Computed values

compound	symmetry	case	functional	remark	result
InGa2NAs2	Imm2	-	PBEsol	-	ΔE$_f$ -0.10 eV per atom
Rb$_3$TcO$_4$	I$\bar{4}$2m, no. 121	[100] axis strained uniaxially by +1%	MACE-MPA-0 (machine-learned potential)	-	E$_{strained}$ − E$_{unstrained}$ 0.297 meV atom⁻¹; tension-positive uniaxial stress 0.427 GPa
InAl$_7$P$_2$As$_6$	Pm, no. 6	-	HLE17	-	CBM effective mass 0.16 m_0
Fe$_{11}$Si	Cmmm, no. 65	pressurized to 9 GPa	r2SCAN	-	net spin moment 2.26 μB per atom
chalcopyrite silver aluminium diselenide	I$\bar{4}$2d, no. 122	-	mBEEF	-	CBM effective mass 0.18 m_0
MgMnRh$_2$	Fm$\bar{3}$m, no. 225	using the MgTaRh$_2$ cell parameters	r2SCAN	-	net spin moment 1.08 μB per atom
Ru2HfGe2	I4/mmm	-	HSE06	doubtful: it includes the strain energy of another functional's geometry	ΔE$_f$ -0.54 eV per atom
Pt$_5$Cu$_2$Al$_7$	Cmmm, no. 65	-	PET-OMat-S (machine-learned potential)	-	volume 14.4 Å³/atom
RbAgHgSe2	I-4m2	-	HSE06	-	volume 28.3 Å³/atom
Ni2CuAl4	C2/m	-	r2SCAN	-	volume 13.5 Å³/atom
MgGa	C2/m, no. 12	[001] axis strained uniaxially by +0.8%	PBEsol	-	calculated band gap E$_g$ 0.00 eV
FePd$_2$Pt$_5$	I4/mmm, no. 139	pressurized to 1.5 GPa	LDA	-	net spin moment 0.58 μB per atom